| crystal | space group | method | ΔEf [eV/atom] |
|---|---|---|---|
| CoLi2Br4 | P2/m, #10 | r²SCAN+U | -1.3 |
| Al4Ir5Zr | P4/mmm, #123 | r2SCAN | -1.0 |